formula, symmetry, system, theory, remark, result
Ba2MnTeO6, Fm-3m, "+1.5% biaxial strain in the (001) plane, other dimensions held", DFT-r2SCAN, not the ground state, magnetic moment 0.50 μB per atom
Cd2ZnSSe2, P3m1, -, DFT-PBEsol, -, lowest optical phonon at the zone centre (negative if imaginary) -51.12 cm⁻¹
SnMg4SiO8, F-43m, -, PET-OMAD-S (machine-learned potential), -, longitudinal speed of sound in a polycrystal 7.831 km/s; transverse speed of sound in a polycrystal 4.236 km/s; elastic Debye temperature 643.9 K
InAgSr, C2/m, -, DFT-PBEsol, -, formation energy -0.39 eV per atom
Cd2HgSe3, Cc, -1.5% biaxial strain in the (001) plane, Stillinger-Weber (force field), -, "energy relative to the unstrained cell 4.194 meV/atom; mean in-plane stress, positive in tension -1.641 GPa"
W3Ta5, Cmmm, -, PET-MAD-S 1.6 (machine-learned potential), -, formation energy -0.06 eV per atom
InRh2NiC, P4/mmm, -, HISS, without LO-TO splitting, highest zone-center phonon 470 cm⁻¹
LT-PtTiGe, -, -1% uniaxial strain along [111], revPBE0, -, calculated band gap 2.26 eV